Task: estimate the hybrid DFT (HSE06) result for Ba on Hf's site next to a vacancy of O in monoclinic HfO2 [P21/c] (charge +1, spin 1/2, on the O site with 3 Hf at a mean 2.08 Å, about C1 symmetry, nucleus: Hf with 7 O at 2.02 to 2.32 Å, 4.81 Å from the atom with the most spin) (remark: this charge is never the stable one; the isotropic part lacks core polarization).
Answer: isotropic ¹⁷⁷Hf hyperfine coupling a -0.74 MHz and axial ¹⁷⁷Hf hyperfine coupling b (A∥ = a + 2b) 0.04 MHz